Calculated properties

LAK on r²SCAN geometries gives an In atom (neighbours O at 2.09, 2.11, 2.21, 2.23, 2.30 and 2.42 Å; nearest metal In at 3.06 Å; 4.39 Å from the defect) at an O vacancy holding one H (charge 0; as H on metal; the missing O was bonded to 4 In; nearest metals In at 2.4 Å, In at 2.5 Å, In at 2.5 Å, In at 2.5 Å and In at 2.6 Å) in In<sub>2</sub>O<sub>3</sub> in the amorphous phase (remark: a learned potential made the glass; it may ionize in a larger cell; this form is never the stable one in HSE06) a l = 0 component of the spin population in the atom's PAW augmentation sphere of 0.003 electrons, a p-orbital spin population in the atom's PAW sphere of 0.002 electrons and a d contribution to the atomic spin moment inside the PAW sphere of 0.001 electrons.
PBE0-D3(BJ)/SMD//B3LYP-D4 with no outer waters gives [Co(H<sub>2</sub>O)<sub>6</sub>]³⁺(aq) + C<sub>10</sub>H<sub>12</sub>N<sub>2</sub>O<sub>8</sub>⁴⁻(aq) ⇌ [Co(C<sub>10</sub>H<sub>12</sub>N<sub>2</sub>O<sub>8</sub>)]⁻(aq) + 6 H<sub>2</sub>O (ligand, in any protonation state: ethylenediaminetetraacetate) (remark: the same calculation in ωB97M-V/SMD missed its lab check; the method's mean absolute error on like measurements is 10.0 log units) a decadic logarithm of the complexation constant at 25 °C of 89.0.
GGA-PBEsol predicts that the step along [0-11] (that of faces tilted towards (100)) on the (211) surface of W (Im-3m) (unreconstructed, one layer high, from the vicinal (411) surface with terraces 4.6 Å wide, for the W atom with 10 neighbours within 3.28 Å) has a displacement u<sub>⊥</sub> from the bulk lattice site (normal to the vicinal plane, positive outwards) of -0.09 Å, a mean bond strain with respect to the bulk crystal of -1.4 % and a centre of the occupied d band (ε<sub>d</sub> − E<sub>F</sub>) of -2.36 eV.
transition-state theory on r²SCAN+rVV10 gives the reaction O-H* + O-Mn(C5H5)* → (O)2Mn* + CpH (later ligand exchange; following O-H* + MnCp2 → O-Mn(C5H5)* + CpH; the grafted Mn is bonded to one O and one OH of the surface) on amorphous SiO<sub>2</sub> with 4.1 OH/nm² (1.45 nm² cell) (remark: this method missed its lab check on barriers; one patch of a glass that a learned potential made; the products lie above the transition state) a log10 of the rate constant in s⁻¹ at 100 °C of 6.2, a log10 of the rate constant in s⁻¹ at 200 °C of 7.5, a log10 of the rate constant in s⁻¹ at 300 °C of 8.4 and a log10 of the rate constant in s⁻¹ at 400 °C of 9.0.
HSE gives the N<sub>Ge</sub>-Si<sub>Ge</sub> complex in diamond-cubic germanium (Fd-3m) (at the measured lattice, charge 0, spin 1/2, about Cs symmetry, nucleus: Ge with 4 Ge at 2.45 Å, 6.16 Å from the atom with the most spin) (remark: the isotropic part lacks core polarization) a ⁷³Ge A-tensor principal component with the smallest absolute value of -8.39 MHz, a germanium-73 hyperfine tensor eigenvalue with the middle absolute value of -8.70 MHz and a ⁷³Ge principal hyperfine coupling constant (largest in magnitude) of -11.8 MHz.
HSE06 on r²SCAN+rVV10 geometries predicts that ZrO<sub>2</sub> in the antipolar Pbca structure, dual-substituted on the cation sublattice with 3.12% Ge and 3.12% Ce (stress-free, one quasi-random Zr30GeCeO64 cell) (remark: not checked against measurements) has a top of the occupied states relative to that of the polar Pca2_1 phase, anion-aligned of 0.03 eV and a conduction band minimum relative to that of the polar Pca21 phase (aligned at the anions) of 0.11 eV.
HISS gives the oxygen interstitial (O_i) in the vicinity of the monolayer MoS<sub>2</sub>/a-HfO<sub>2</sub> interface (5.5 Å into the amorphous HfO2 from interface 1, bonded to 1 Hf + 1 O at charge +1, bonded to 3 Hf at charge -2) (remark: one site in one model; includes a wider rearrangement of the stack; the defect moves or rebonds away from this site; its depth differs with its charge; the same calculation in HSE06 missed its lab check) an effective electron correlation energy, U_eff, of the defect in charge state 0 of 1.57 eV and an effective electron correlation energy, U_eff, of the defect in charge state -1 of -0.50 eV.
HSE06 on r²SCAN+rVV10 geometries predicts that tetragonal (P42/nmc) Hf<sub>0.5</sub>Zr<sub>0.5</sub>O<sub>2</sub> co-doped with 3.12 at.% Ge and 3.12 at.% Ce (cation basis) (stress-free, one quasi-random Hf15Zr15GeCeO64 cell) (remark: the same calculation in r2SCAN+rVV10 missed its lab check) has a ΔE vs. Pca2_1 of 14.7 meV per formula unit.
r²SCAN predicts that an In atom (bonded to 5 O; to 6 O without the defect; 2.69 Å from the defect) at an O vacancy (charge +2; the missing O was bonded to 3 In; nearest metals In at 2.3 Å, In at 2.7 Å, In at 2.8 Å, Zn at 2.9 Å and Zn at 3.0 Å) in amorphous In-Zn-O with In:Zn = 2:1 (remark: not checked against measurements; a learned potential made the glass; includes a lasting rearrangement of the glass; without the cell's charged background, about 0.2 eV higher per unit of positive charge; with the core hole its sign may differ) has an initial-state In 1s binding energy relative to the average for indium in the defect-free film of 0.15 eV and an initial-state In 1s core-level binding energy shift relative to the same atom in the defect-free structure of 0.31 eV.
rev-vdW-DF2 predicts that AlH(CH3)2 adsorbed on Al-terminated RuAl(100) precovered with 1.9 dmbd per nm² (1.61 nm² cell, dmbd: 2,3-dimethylbutadiene) (remark: this method missed its lab check on clean surfaces) has a chemisorption or physisorption energy (negative if bound) of -1.77 eV.
PBEsol on rescaled r²SCAN geometries gives a free-standing (110) slab, 4.06 nm thick, of ScAl (Pm-3m) (17 atomic layers) an electronic density of states at the Fermi energy, N(E<sub>F</sub>) of 0.433 states/(eV atom).
GGA-PBEsol predicts that V<sub>Nb</sub>-mediated Cr<sub>Nb</sub> diffusion in body-centered cubic niobium (path: the lowest for long-range travel) (remark: an unconfirmed saddle; this method missed its lab check) has a lowest principal component of the activation elastic dipole tensor, transition state minus the orientation average of the ground state (positive if the crystal expands) of -0.7 eV, an intermediate principal value of the saddle-point elastic dipole tensor relative to the orientation-averaged ground state (positive = expansive) of 5.3 eV and a largest principal value of the saddle-point elastic dipole tensor relative to the orientationally averaged ground-state dipole tensor (positive for lattice expansion) of 5.3 eV.